{"compound": "Si(100)-(2×1), with one Cl on each dimer atom", "system": "etch step (*Ge)(*Si)(*SiCl)SiCl + Cl(g) → (*Si)(*SiCl)SiCl2 + *Ge• (Cl• breaking the Si-Ge back bond, from the Si side; Ge in place of one of the site's Si neighbours), 1.18 nm² cell", "method": "r2SCAN+rVV10", "remark": "not checked against measurements; other bonds change too; without the halogen atom's spin-orbit coupling", "reaction energy ΔE_r from the isolated reactants to the product [eV]": -1.55}
{"compound": "cyclo[CCH2CHCHCH]_ads → cyclo[CCHCHCHCH]_ads + H_ads at the Hf/N-terminated HfN(100) surface", "method": "rev-vdW-DF2", "remark": "not checked against measurements", "reaction energy with each species adsorbed separately [eV]": -0.94}
{"compound": "hydroxylated monoclinic HfO2(001), with 7.6 bridging OH per nm²", "system": "reaction O-H* + O-SiCl3* → (O)2SiCl2* + HCl (later ligand exchange; following O-H* + SiCl4 → O-SiCl3* + HCl; the grafted Si is bonded to two O and one OH of the surface), 1.06 nm² cell", "method": "rev-vdW-DF2//r2SCAN+rVV10", "remark": "not checked against measurements", "energy of reaction including desorption of the gaseous product [eV]": 0.35, "reaction energy with the products still adsorbed [eV]": -0.13, "energy cost of releasing the product molecule from the surface into the gas phase [eV]": 0.48}
{"compound": "the reaction SiCl3CH3* → CH3* + SiCl3* on Si/Ti-terminated C54-TiSi2(131) (axes a < b < c)", "method": "rev-vdW-DF2", "remark": "not checked against measurements", "reaction energy with each species adsorbed separately [eV]": -1.02}
{"compound": "cyclo[CH(SiCl)CHCHCHCH](ads) → C5H5(ads) + SiCl(ads) over Si/Ti-terminated Ti5Si3 (0001)", "method": "rev-vdW-DF2", "remark": "not checked against measurements; the program warned about an electronic state", "reaction energy with each species adsorbed separately [eV]": -0.98}
{"compound": "elementary step Ta(CH3O)5(NH)(ad) → Ta(CH3O)4(NH)(ad) + CH3O(ad) on ε-TaN(10-11) terminated by N atoms", "method": "rev-vdW-DF2", "remark": "this method puts whole depositions too far uphill", "reaction energy with each species adsorbed separately [eV]": -1.38}
{"compound": "otherwise uncovered (110) surface of InAs", "system": "reaction C2H5* + H* → C2H6(g) (recombinative desorption) at two bonded surface atoms (In-C2H5 and As-H), lateral cell area of 1.57 nm²", "method": "ωB97M-V//r2SCAN+rVV10", "remark": "not checked against measurements", "energy change of reaction, final state = separated products [eV]": -0.37, "ΔE_rxn (adsorbed products, before desorption) [eV]": -0.70, "E_des (product) [eV]": 0.33}
{"compound": "organosilicate glass (SiCOH) with one methyl group to three Si (modelled as Si30C10O55H30)", "system": "reaction Si-O + HBr → Si-Br + H-O of one molecule with one Si-O bond, at one 1.63 Å bond picked as typical, with the attacked Si bonded to 3 O and 1 C, and the leaving O to 2 Si at an angle of 144° to the bond", "method": "r2SCAN+rVV10", "remark": "this method missed its lab check on reaction energies; the glass is a bond-switching model; the attacked bond doesn't fully break", "ΔE_r with respect to the isolated gas molecule and the empty glass host (exothermic if < 0) [eV]": 1.10}
{"compound": "OH-covered a-SiO2 with 4.1 OH nm⁻²", "system": "reaction O-H* + O-Ni(C5H5)* → (O)2Ni* + CpH (later ligand exchange; following O-H* + NiCp2 → O-Ni(C5H5)* + CpH; the grafted Ni is bonded to one O and one OH of the surface), lateral cell area of 1.45 nm²", "method": "HSE06-D3(BJ)//r2SCAN+rVV10", "remark": "not checked against measurements; one patch of a glass that a learned potential made", "energy change of reaction, final state = separated products [eV]": 1.93, "ΔE_rxn (adsorbed products, before desorption) [eV]": 0.70, "E_des (product) [eV]": 1.23}
{"compound": "C2H2 + O → CHC + OH reaction with all species adsorbed on Rh(100)", "method": "RPBE//rev-vdW-DF2", "remark": "not checked against measurements", "reaction energy with each species adsorbed separately [eV]": -0.01}
{"compound": "the reaction H2O* + I* → HI* + OH* on Al/Cu-terminated η2-CuAl(001) (axes b < c < a)", "method": "rev-vdW-DF2", "remark": "not checked against measurements", "reaction energy with each species adsorbed separately [eV]": 0.85}
{"compound": "the reaction Si3H8* → SiH3SiH2* + SiH3* on Si-terminated IrSi(011) (axes b < a < c) precovered with 8.9 Cl per nm²", "system": "1.57 nm² cell", "method": "RPBE//rev-vdW-DF2", "remark": "not checked against measurements", "reaction energy with each species adsorbed separately [eV]": -0.47}